Calculated properties

formula  case  method  remark  φ (uncoated substrate) [eV]
unmodified copper (111)  ordered monolayer of the thiol C11H22S (R-SH → RS* + ½ H2, R = undec-10-enyl), 5.21 molecules per nm², 2 per cell  optB88-vdW on rev-vdW-DF2 geometries  not checked against measurements; noisy by about 0.05 eV  5.09
bare Au(111)  ordered monolayer of the thiol C18H38S (R-SH → RS* + ½ H2, R = octadecyl), 4.58 molecules per nm², 1 per cell  r2SCAN+rVV10 on rev-vdW-DF2 geometries  not checked against measurements; without the herringbone reconstruction  5.25
unmodified ruthenium (0001)  ordered monolayer of the thiol C2H6S (R-SH → RS* + ½ H2, R = ethyl), 3.97 molecules per nm², 1 per cell  optB88-vdW on rev-vdW-DF2 geometries  not checked against measurements; noisy by about 0.05 eV  5.32
unmodified silver (111)  ordered monolayer of the thiol C6H6S (R-SH → RS* + ½ H2, R = phenyl), 4.63 molecules per nm², 2 per cell  BEEF-vdW on rev-vdW-DF2 geometries  not checked against measurements  4.65
unmodified tungsten (110)  ordered monolayer of the amine C10H6F17N (R-NH2 → RNH2*, R = 1H,1H,2H,2H-perfluorodecyl), 2.83 molecules per nm², 1 per cell  optB88-vdW on rev-vdW-DF2 geometries  not checked against measurements; noisy by about 0.05 eV  5.08
unmodified cobalt (0001)  ordered monolayer of the phosphonic acid C8H19O3P (R-PO(OH)2 → RPO3* + H2, R = octyl), 3.81 molecules per nm², 1 per cell  optB88-vdW on rev-vdW-DF2 geometries  not checked against measurements; noisy by about 0.05 eV  5.23
bare TiN(100)  ordered monolayer of the phosphonic acid C10H6F17O3P (R-PO(OH)2 → RPO3H* + ½ H2, R = 1H,1H,2H,2H-perfluorodecyl), 3.74 molecules per nm², 2 per cell  optB88-vdW on rev-vdW-DF2 geometries  not checked against measurements; noisy by about 0.05 eV  3.19
bare Ta(110)  ordered monolayer of the carboxylic acid C9H18O2 (R-COOH → RCOO* + ½ H2, R = octyl), 4.35 molecules per nm², 1 per cell  r2SCAN+rVV10 on rev-vdW-DF2 geometries  not checked against measurements  5.01
unmodified molybdenum (110)  ordered monolayer of the carboxylic acid C3H6O2 (R-COOH → RCOO* + ½ H2, R = ethyl), 4.77 molecules per nm², 1 per cell  optB88-vdW on rev-vdW-DF2 geometries  not checked against measurements; noisy by about 0.05 eV  4.85
unmodified rhodium (111)  ordered monolayer of the thiol C4H10S (R-SH → RS* + ½ H2, R = butyl), 5.36 molecules per nm², 1 per cell  optB88-vdW on rev-vdW-DF2 geometries  not checked against measurements; noisy by about 0.05 eV  5.46